DFT results

| formula | case | theory | remark | result |
|---|---|---|---|---|
| a-InGaO (In:Ga = 1:2) | O atom (bonded to 2 In and 2 Ga; to 1 In and 2 Ga without the defect; 2.23 Å from the defect) at an O vacancy (charge +2; the missing O was bonded to 3 Ga; nearest metals Ga at 2.0 Å, Ga at 2.1 Å, Ga at 2.2 Å, In at 3.2 Å and Ga at 3.7 Å) | HSE06 on r2SCAN geometries | such values missed their lab check; a learned potential made the glass; includes a lasting rearrangement of the glass | quadrupole coupling C_Q of ¹⁷O -3.85 MHz |
| a-InGaZnO (In:Ga:Zn = 2:3:1) | O atom (bonded to 1 In, 1 Ga and 2 Zn at 1.97 to 2.28 Å), quenched sample no. 6, free of defects | LAK on r2SCAN geometries | such values missed their lab check; a learned potential made the glass | quadrupole coupling C_Q of ¹⁷O -2.83 MHz |
| a-GaZnO (Ga:Zn = 1:1) | O atom (bonded to 3 Ga at 1.86 to 1.90 Å) (the higher in coupling of 2 such), quenched sample no. 3, free of defects | LAK on r2SCAN geometries | such values missed their lab check; a learned potential made the glass | quadrupole coupling C_Q of ¹⁷O 5.86 MHz |
| a-InGaZnO (In:Ga:Zn = 3:1:1) | O atom (bonded to 4 In; 3.98 Å from the defect) at an O vacancy (charge 0; the missing O was bonded to 2 In and 2 Zn; nearest metals Zn at 1.6 Å, Zn at 1.8 Å, In at 1.8 Å, In at 2.5 Å and Zn at 3.7 Å) | DFT-r2SCAN | such values missed their lab check; a learned potential made the glass | quadrupole coupling C_Q of ¹⁷O 2.65 MHz; field-gradient asymmetry η 0.38 |
| amorphous In-Zn oxide (In:Zn = 2:1) | O atom (bonded to 3 In and 2 Zn at 1.98 to 2.53 Å), defect-free, quenched sample 6 | r2SCAN with semicore states | such values missed their lab check; a learned potential made the glass | quadrupole coupling C_Q of ¹⁷O -2.07 MHz |
| a-InGaZnO (In:Ga:Zn = 2:1:3) | O atom (bonded to 3 In and 1 Ga; 3.41 Å from the defect) at an O vacancy (charge +2; the missing O was bonded to 2 In and 1 Zn; nearest metals Zn at 2.4 Å, Zn at 2.6 Å, In at 2.7 Å, In at 3.0 Å and In at 3.1 Å) | LAK on r2SCAN geometries | such values missed their lab check; a learned potential made the glass | quadrupole coupling C_Q of ¹⁷O 2.00 MHz |
| amorphous In-Zn oxide (In:Zn = 1:2) | O atom (bonded to 1 In and 2 Zn; to 1 In and 3 Zn without the defect; 3.88 Å from the defect) at interstitial H (charge +1; as a hydroxyl; nearest metals Zn at 2.4 Å, Zn at 2.5 Å, Zn at 2.5 Å, In at 2.6 Å and Zn at 2.6 Å) | DFT-r2SCAN | such values missed their lab check; a learned potential made the glass | quadrupole coupling C_Q of ¹⁷O 3.80 MHz; field-gradient asymmetry η 0.59 |
| a-GaZnO (Ga:Zn = 1:5) | O atom (bonded to 1 Ga and 3 Zn; 2.83 Å from the defect) at an O vacancy (charge +2; the missing O was bonded to 4 Zn; nearest metals Zn at 2.0 Å, Zn at 2.2 Å, Zn at 2.6 Å, Zn at 2.9 Å and Zn at 3.3 Å) | LAK on r2SCAN geometries | such values missed their lab check; a learned potential made the glass | quadrupole coupling C_Q of ¹⁷O -1.99 MHz |
| a-InZnO (In:Zn = 1:5) | O atom (bonded to 1 In and 3 Zn at 1.97 to 2.18 Å) (the higher in coupling of 2 such), quenched sample no. 3, free of defects | LAK on r2SCAN geometries | such values missed their lab check; a learned potential made the glass | quadrupole coupling C_Q of ¹⁷O 1.60 MHz |
| amorphous Ga2O3 | O atom (bonded to 3 Ga at 1.82 to 1.93 Å) (the lower in coupling of 2 such), defect-free, quenched sample 7 | LAK on r2SCAN geometries | such values missed their lab check; a learned potential made the glass | quadrupole coupling C_Q of ¹⁷O 3.32 MHz |
| a-InZnO (In:Zn = 1:1) | O atom (bonded to 2 In and 2 Zn; 3.19 Å from the defect) at an O vacancy with one H 2.2 Å away (charge -1; as H on metal; the missing O was bonded to 2 In and 1 Zn; the metals nearest to the vacant site are In at 1.6 Å, In at 1.8 Å, Zn at 2.3 Å, In at 3.2 Å and In at 3.3 Å) | DFT-r2SCAN | such values missed their lab check; a learned potential made the glass; the structure isn't a minimum in HSE06; it may ionize in a larger cell; metals trap two of the electrons, and in HSE06 such forms are almost never as stable as charge +1; the sign means little, as η is near 1 | quadrupole coupling C_Q of ¹⁷O 1.90 MHz; field-gradient asymmetry η 0.94 |
| a-InGaZnO (In:Ga:Zn = 1:4:1) | O atom (bonded to 2 Ga and 1 Zn; 3.05 Å from the defect) at an O vacancy (charge +2; the missing O was bonded to 3 Ga; nearest metals Ga at 2.3 Å, Ga at 2.3 Å, Ga at 2.9 Å, Zn at 3.0 Å and Ga at 3.0 Å) | HSE06 on r2SCAN geometries | such values missed their lab check; a learned potential made the glass; includes a lasting rearrangement of the glass | quadrupole coupling C_Q of ¹⁷O 4.90 MHz |
| a-InGaZnO (In:Ga:Zn = 1:2:1) | O atom (bonded to 1 In, 1 Ga and 1 Zn at 1.85 to 2.06 Å), quenched sample no. 8, free of defects | r2SCAN with semicore states | such values missed their lab check; a learned potential made the glass | quadrupole coupling C_Q of ¹⁷O 4.47 MHz |
| a-InGaZnO (In:Ga:Zn = 1:1:2) | O atom (bonded to 2 In and 1 Ga; 2.89 Å from the defect) at an O vacancy with one H 2.4 Å away (charge -1; as H on metal; the missing O was bonded to 1 In, 1 Ga and 2 Zn; the metals nearest to the vacant site are Zn at 1.5 Å, Zn at 1.6 Å, In at 2.0 Å, Ga at 3.0 Å and Ga at 3.6 Å) | DFT-r2SCAN | such values missed their lab check; a learned potential made the glass; it may ionize in a larger cell; metals trap two of the electrons, and in HSE06 such forms are almost never as stable as charge +1; includes a lasting rearrangement of the glass; the sign means little, as η is near 1 | quadrupole coupling C_Q of ¹⁷O -4.36 MHz; field-gradient asymmetry η 0.99 |
| a-InGaZnO (In:Ga:Zn = 1:3:2) | O atom (bonded to 3 Ga at 1.81 to 1.89 Å), quenched sample no. 6, free of defects | r2SCAN with semicore states | such values missed their lab check; a learned potential made the glass | quadrupole coupling C_Q of ¹⁷O 5.92 MHz |
| amorphous In-Ga oxide (In:Ga = 1:5) | O atom (bonded to 3 Ga at 1.88 to 1.93 Å), defect-free, quenched sample 5 | r2SCAN with semicore states | such values missed their lab check; a learned potential made the glass | quadrupole coupling C_Q of ¹⁷O 6.80 MHz |
| amorphous In-Ga-Zn oxide (In:Ga:Zn = 3:1:2) | O atom (bonded to 3 In and 1 Ga; to 2 In and 1 Ga without the defect; 2.80 Å from the defect) at an O vacancy (charge 0; the missing O was bonded to 4 In; nearest metals In at 2.0 Å, In at 2.1 Å, In at 2.2 Å, In at 2.6 Å and Ga at 3.5 Å) | LAK on r2SCAN geometries | such values missed their lab check; a learned potential made the glass; includes a lasting rearrangement of the glass | quadrupole coupling C_Q of ¹⁷O -2.93 MHz |
| a-InGaZnO (In:Ga:Zn = 5:1:3) | O atom (bonded to 3 In; to 4 In without the defect; 2.92 Å from the defect) at an O vacancy (charge +2; the missing O was bonded to 2 In and 1 Ga; nearest metals In at 1.4 Å, In at 2.5 Å, Zn at 2.9 Å, Ga at 3.0 Å and Zn at 3.3 Å) | LAK on r2SCAN geometries | such values missed their lab check; a learned potential made the glass; includes a lasting rearrangement of the glass | quadrupole coupling C_Q of ¹⁷O 4.43 MHz |
| amorphous In-Ga oxide (In:Ga = 1:1) | O atom (bonded to 2 In and 1 Ga; 3.96 Å from the defect) at an O vacancy (charge 0; the missing O was bonded to 3 Ga; nearest metals Ga at 1.5 Å, Ga at 1.6 Å, Ga at 2.4 Å, In at 3.4 Å and Ga at 3.4 Å) | HSE06 on r2SCAN geometries | such values missed their lab check; a learned potential made the glass | quadrupole coupling C_Q of ¹⁷O 4.19 MHz |
| am-In2O3 | O atom (bonded to 4 In; 3.33 Å from the defect) at an O vacancy (charge 0; the missing O was bonded to 4 In; nearest metals In at 1.7 Å, In at 2.2 Å, In at 2.3 Å, In at 2.6 Å and In at 3.8 Å) | DFT-r2SCAN | such values missed their lab check; a learned potential made the glass; it may ionize in a larger cell; includes a lasting rearrangement of the glass | quadrupole coupling C_Q of ¹⁷O 1.76 MHz; field-gradient asymmetry η 0.43 |
| a-InGaZnO (In:Ga:Zn = 5:1:6) | O atom (bonded to 1 Ga and 3 Zn at 1.89 to 2.12 Å), quenched sample no. 6, free of defects | r2SCAN with semicore states | such values missed their lab check; a learned potential made the glass | quadrupole coupling C_Q of ¹⁷O -2.20 MHz |
| a-InGaZnO (In:Ga:Zn = 1:3:6) | O atom (bonded to 4 Zn; 2.74 Å from the defect) at interstitial H (charge -1; as H on metal; nearest metals Zn at 1.6 Å, Zn at 1.8 Å, Ga at 2.5 Å, Zn at 3.1 Å and Zn at 3.3 Å) | LAK on r2SCAN geometries | such values missed their lab check; a learned potential made the glass; usually not the lowest form at this charge; the sign means little, as η is near 1 | quadrupole coupling C_Q of ¹⁷O -1.31 MHz |
| a-InGaO (In:Ga = 2:1) | O atom (bonded to 3 In and 1 Ga at 1.90 to 2.32 Å), quenched sample no. 7, free of defects | r2SCAN with semicore states | such values missed their lab check; a learned potential made the glass | quadrupole coupling C_Q of ¹⁷O -2.77 MHz |
| a-InGaZnO (In:Ga:Zn = 4:1:1) | O atom (bonded to 1 In, 1 Ga and 1 Zn; 3.60 Å from the defect) at interstitial H (charge +1; as a hydroxyl; nearest metals Zn at 2.4 Å, Ga at 2.5 Å, In at 2.6 Å, In at 2.8 Å and In at 2.9 Å) | HSE06 on r2SCAN geometries | such values missed their lab check; a learned potential made the glass | quadrupole coupling C_Q of ¹⁷O 6.12 MHz |